Calculated properties

DFT (PBEsol) run on α-cristobalite SiO2(101) with 4.9 single silanols per nm², band of the O-H stretch of weakly hydrogen-bonded OH bonded to Si (one mode per cell) at the reacting site before the step O-MoCl4* + SiH4 → O-MoHCl3* + SiH3Cl (earlier: MoCl5 binds at O-H and loses Cl as HCl), 1.6 nm² cell (remark: not checked against measurements) finished: IIR per cell (E ⊥ surface) = 210 km/mol
r²SCAN on HSE06 geometries run on monoclinic HfO2 (P2_1/c), defect pair of an oxygen vacancy defect and tungsten on the hafnium site, charge 0, spin 1, on the O site with 4 Hf at a mean 2.20 Å, about C1 symmetry, nucleus: Hf with 7 O at 2.04 to 2.27 Å, 3.33 Å from the atom with the most spin finished: spin-up minus spin-down electron count in the atom's Voronoi cell = 0.004 electrons